## gaseous Co(C2Me2)(CO), name: (2-butyne)(carbonyl)cobalt
ωB97M-V//ωB97X-D3(BJ) results
remark: not checked against measurements
adiabatic ionization energy: 5.91 eV

## gaseous SiOI, name: iodooxosilicon
B2GP-PLYP-D3(BJ)//ωB97X-D3(BJ) results
adiabatic ionization energy: 8.63 eV

## gaseous ScH(OH), name: hydrido(hydroxo)scandium
ωB97M-V//ωB97X-D3(BJ) results
remark: not checked against measurements
adiabatic ionization energy: 6.27 eV

## gaseous NiF(dmap), name: (1-dimethylamino-2-propoxo)fluoronickel
B2GP-PLYP-D3(BJ)//ωB97X-D3(BJ) results
remark: not checked against measurements; spin-contaminated
adiabatic ionization energy: 8.91 eV

## gaseous BF3(NCMe), name: (acetonitrile)trifluoroboron
r2SCAN-D4//ωB97X-D3(BJ) results
remark: not checked against measurements
adiabatic ionization energy (the cation is in loosely held pieces): 11.64 eV
adiabatic electron affinity: 0.85 eV
anion vertical detachment energy: 2.56 eV

## gaseous EtNH2, name: ethylamine
r2SCAN-D4//ωB97X-D3(BJ) results
adiabatic ionization energy: 8.48 eV

## gaseous CFBrI, name: bromofluoroiodomethyl radical
ωB97M-V//ωB97X-D3(BJ) results
adiabatic ionization energy: 7.78 eV

## gaseous GeH3Br, name: bromogermane
r2SCAN-D4//ωB97X-D3(BJ) results
remark: not checked against measurements
adiabatic ionization energy: 10.20 eV
adiabatic electron affinity: 0.54 eV
anion vertical detachment energy: 2.24 eV

## gaseous Co(CO)(NO)(N2), name: carbonyl(dinitrogen)(nitrosyl)cobalt
B2GP-PLYP-D3(BJ)//ωB97X-D3(BJ) results
remark: not checked against measurements
adiabatic ionization energy: 7.06 eV
vertical electron affinity: 0.78 eV

## gaseous VO(OH)3, name: trihydroxooxovanadium
CCSD(T)//ωB97X-D3(BJ) results
remark: not checked against measurements
adiabatic ionization energy: 11.08 eV

## gaseous IrCl(PF3), name: chloro(trifluorophosphine)iridium
r2SCAN-D4//ωB97X-D3(BJ) results
remark: not checked against measurements
adiabatic ionization energy: 8.67 eV
vertical electron affinity: 3.03 eV
adiabatic electron affinity: 3.34 eV
anion vertical detachment energy: 3.56 eV

## gaseous AsH2Me, name: methylarsine
r2SCAN-D4//ωB97X-D3(BJ) results
adiabatic ionization energy: 8.92 eV